[r2SCAN + T-matrix and Boltzmann transport] zinc-blende silicon carbide, Pt substituting for C (Pt_C), defect charge +2, carrier-phonon scattering not included (remark: this method missed its lab check on dopants that give free carriers; the defect's scattering is probably a little low): lattice thermal conductivity at 300 K (1e17 defects/cm³) = 502 W/(m K), lattice thermal conductivity at 300 K (1e18 defects/cm³) = 483 W/(m K), lattice thermal conductivity at 300 K (1e19 defects/cm³) = 383 W/(m K), lattice thermal conductivity at 300 K (1e20 defects/cm³) = 166 W/(m K)